Computed values

At the r2SCAN+rVV10 level, the reaction O-TaCl4* + Si2H6 → O-TaHCl3* + SiH2(SiH3)Cl (ligand swap with a co-reactant; following O-H* + TaCl5 → O-TaCl4* + HCl; the grafted Ta is bonded to one O and one OH of the surface) on α-cristobalite SiO2(101) surface with a single-silanol density of 4.9 nm⁻² (cell cross-section 1.63 nm² parallel to the surface) (remark: not checked against measurements) shows a pre-reaction adsorption energy, negative when bound of -0.46 eV, a reaction energy ΔE, separated reactants → separated products of 0.70 eV, a ΔE_rxn from the separated reactants to the separated products, at the most favourable site found of 0.52 eV, a reaction energy ΔE, separated reactants → adsorbed products (before desorption) of 0.26 eV and an E_des of the gaseous product of 0.44 eV.